BiPd$_3$ (No. 51), r2SCAN structure, axes c < b < a by r2SCAN → ballistic conductance per unit area across the (001) plane 0.466 ×10¹⁵ S/m², ballistic conductance per unit area across the (100) plane 0.357 ×10¹⁵ S/m², ballistic conductance per unit area across the (010) plane 0.332 ×10¹⁵ S/m², ballistic conductance per unit area across the (110) plane 0.342 ×10¹⁵ S/m², ballistic conductance per unit area across the (101) plane 0.458 ×10¹⁵ S/m², ballistic conductance per unit area across the (011) plane 0.407 ×10¹⁵ S/m²